DFT results

formula, space group, case, theory, remark, result, measured
Nb2C, Pnma, -, r²SCAN, -, crystal density 7.78 g cm⁻³; energy relative to competing phases -65 meV per atom; atomization energy per atom 7.42 eV/atom; D(EF) 0.20 per eV per atom, "Nb2C (hexagonal): density = 7.8 g/cm³ (298 K); Nb2C (hexagonal, P63/mmc): cohesive energy = 8.1 eV per atom (atomization energy from thermochemical data at 298 K)"
BaPdBiSb, Cmcm, -, GGA-PBEsol, -, formation energy from the elements -0.76 eV/atom, -
RbNa₂Nb₃O₉, P6mm, -, r2SCAN+rVV10, without LO-TO splitting, maximum zone-center phonon frequency (no LO-TO splitting) 846 1/cm, -
Cs₂KScF₆, Fm3̄m, -, r²SCAN, -, calculated VBM–CBM gap 7.90 eV, -
Ir₂Al₂Ge, P3̄m1, -, r²SCAN, -, crystal density 10.90 g cm⁻³; atomization energy per atom 5.69 eV/atom; D(EF) 0.346 per eV per atom, -
Ba₃MgGeN₄, Pnna, -, perturbation theory (r2SCAN), -, electronic relative permittivity εel provided to AMSET 6.1, -
Dy₂O₂Te, C2/c, temperature: 300, r²SCAN, -, "lattice thermal conductivity along the most conductive direction at 300 K (BTE, r2SCAN) 7.24 W m-1 K-1; average lattice thermal conductivity κL at 300 K without isotope scattering (Boltzmann transport equation, r2SCAN) 5.34 W m-1 K-1; 4ph scattering rate Γ_4ph normalised by the total rate for heat-carrying modes at 300 K (BTE with r2SCAN force constants) 9 %; phonon mean free path at which the normalized cumulative κL reaches 0.5 (BTE with r2SCAN, T = 300 K) 10.3 nm", -
Cu2ZrTeI4, I4, -, r2SCAN+rVV10, -, atomic volume 30.8 Å³/atom, -